| Crystal | Symmetry | Theory | Result |
|---|---|---|---|
| cubic Nd₃Sb₅O₁₂ | I4̄3m | r2SCAN meta-GGA | frequency of the highest phonon mode 705 cm⁻¹; highest LO phonon frequency at Γ 694 cm⁻¹; mean phonon frequency 299 cm⁻¹; first-moment Debye temperature 574 K; max. phononic bandgap width 20 cm⁻¹; zero-point energy (ZPE) 55.6 meV/atom |
| tetragonal ordered Cd₀.₅Zn₀.₅Se | I4̄2d | r2SCAN with spin–orbit coupling | undoped a-axis Seebeck coefficient at 900 K -523 uV/K; thermopower S (undoped, c direction, 900 K) -517 uV/K |